Q: What does Boltzmann equation in the hybrid HSE06 give for Be2GeSiN4 (I-4, tetragonal)?
A: The share of the lattice thermal conductivity that is tunnelling between modes at 300 K by the Boltzmann equation in HSE06 is 0.08 %, the ratio of the best direction's lattice thermal conductivity to the worst's at 300 K by the Boltzmann equation in HSE06 is 1.22, the lattice thermal conductivity in its worst direction at 300 K by the Boltzmann equation in HSE06 is 92.21 W/(m K), the mean width of the phonons, as a share of their frequency, at 300 K by the Boltzmann equation in HSE06 is 0.18 % and the mean lattice thermal conductivity in HSE06 at 300 K is 99.0 W/(m K).

Q: What does r2SCAN meta-GGA give for chalcopyrite AlCuSe2 (I-42d, tetragonal)?
A: The net magnetic moment is 0.00 μB/atom.